- orthorhombic BeHg3S3Te (Amm2): r²SCAN mass density 6.926 g/cm³, nearest-neighbor distance averaged over all atoms 2.377 Å, lattice parameter a 4.174 Å, b 8.175 Å, unit cell dimension c 11.73 Å, average distance between Te and its 4 nearest neighbours 2.649 Å
- MoCo3Si3Ge (P1): r²SCAN mass density 7.349 g/cm³, nearest-neighbor distance averaged over all atoms 2.320 Å, lattice parameter a 4.570 Å, b 4.607 Å, unit cell dimension c 4.612 Å, average distance between Si and its 13 nearest neighbours 2.641 Å